We ran transition-state theory on rev-vdW-DF2//r2SCAN+rVV10 on the reaction [C6H5S]* + HfCl4 → Cl* + [C6H5S]HfCl3 at a full inhibitor layer of benzenethiol (bound by PhSH → C6H5S* + ½ H2; 5.4 per nm²) on clean Cu(111) surface (1.48 nm² slab cell, gas phase at 10 Pa) (remark: not checked against measurements; a higher saddle may lie on the way; an inhibitor lifts off the surface, over an unknown barrier; from a constrained structure, not a true saddle; with estimated vibrations) and found that its log10 of the net rate per site in s⁻¹, ignoring competing reactions (150 °C) is -8.6, its log10 of the net rate per site in s⁻¹, ignoring competing reactions (250 °C) is -7.0 and its log10 of the net rate per site in s⁻¹, ignoring competing reactions (350 °C) is -5.8.
We ran transition-state theory on optB88-vdW//r2SCAN+rVV10 on the reaction O-H* + Si2Cl6 → O-Si(SiCl3)Cl2* + HCl at a full inhibitor layer of (dimethylamino)trimethylsilane (bound by SiMe3(NMe2) + H* → SiC3H9* + C2H7N; 2.8 per nm²) on amorphous SiO2 with 4.1 OH/nm² (1.45 nm² slab cell, gas phase at 10 Pa) (remark: not checked against measurements; one patch of a glass that a learned potential made; the slab has a lower form; with estimated vibrations) and found that its log10 of the net rate per site in s⁻¹, ignoring competing reactions (250 °C) is -19.5, its log10 of the net rate per site in s⁻¹, ignoring competing reactions (400 °C) is -15.5 and its log10 of the net rate per site in s⁻¹, ignoring competing reactions (550 °C) is -12.9.
When the reaction [C4H9S]* + HfCpCl3 → Cl* + [C4H9S]Hf(C5H5)Cl2 (HfCpCl3 = trichloro(cyclopentadienyl)hafnium) at a full inhibitor layer of butanethiol (bound by BuSH → C4H9S* + ½ H2; 5.7 per nm²), less one molecule per cell, on clean Ru(0001) surface (1.57 nm² slab cell, gas phase at 10 Pa) is calculated with transition-state theory on optB88-vdW//r2SCAN+rVV10 (remark: not checked against measurements; from a constrained structure, not a true saddle; with estimated vibrations), the log10 of the net rate per site in s⁻¹, ignoring competing reactions (150 °C) is -12.6, the log10 of the net rate per site in s⁻¹, ignoring competing reactions (250 °C) is -10.6 and the log10 of the net rate per site in s⁻¹, ignoring competing reactions (350 °C) is -9.2.
When the reaction [C5H14NSi]* + Mo(NMe2)4 → NMe2* + [C5H14NSi]Mo(NMe2)3* (Mo(NMe2)4 = tetrakis(dimethylamido)molybdenum) at a full inhibitor layer of (dimethylamino)trimethylsilane (bound by SiMe3(NMe2) → SiC5H14N* + ½ H2; 2.0 per nm²) on clean W(110) surface (1.48 nm² slab cell, gas phase at 10 Pa) is calculated with transition-state theory on r2SCAN+rVV10 (remark: not checked against measurements; with estimated vibrations), the log10 of the net rate per site in s⁻¹, ignoring competing reactions (150 °C) is -30.7, the log10 of the net rate per site in s⁻¹, ignoring competing reactions (250 °C) is -26.0 and the log10 of the net rate per site in s⁻¹, ignoring competing reactions (350 °C) is -22.8.